DFT results

Calculations on GeSiC3 [Cm] with LDA yield a DOS within ~0.4 eV of E_F of 0.091 states/eV per atom.
Calculations on FeNi7 [I4/mmm] with PBEsol yield a DOS within ~0.4 eV of E_F of 1.160 states/eV per atom and a maximum atom-resolved spin moment of 2.804 μB.
Calculations on NiAu4Ag [P4/mmm] with PBEsol yield a DOS within ~0.4 eV of E_F of 0.686 states/eV per atom.
Calculations on a P_N center in Mn2PdN [C2/m] (1 in 8) with r²SCAN yield a DOS within ~0.4 eV of E_F of 0.410 states/eV per atom, a spin polarization near E_F of 6.85 %, a net μ_spin per cell of 0.705 μB and a maximum atom-resolved spin moment of 3.684 μB.
Calculations on a neutral V_Cu center (site 1 of 2) in YPd6Cu6 [C2/m] (26-atom cell) with PBEsol yield a DOS within ~0.4 eV of E_F of 0.354 states/eV per atom.
Calculations on a neutral V_N center (next to 2 Ti and 4 Zr) in Zr2TiN2 [C2/m] (30-atom cell) with HSE06 yield a DOS within ~0.4 eV of E_F of 0.342 states/eV per atom.
With HSE12, we obtain for P substituting for S (site 1 of 6) in TaW2S6 [Cm] (1 in 30) (remark: doubtful: the average over energy may be far from the value at the Fermi level itself, and can even change the other way) a DOS within ~0.4 eV of E_F of 0.190 states/eV per atom.
With HSE06, we obtain for Ir substituting for Co in Y2Ru3CoSi4 [P-4m2] (1 in 4) a DOS within ~0.4 eV of E_F of 0.320 states/eV per atom.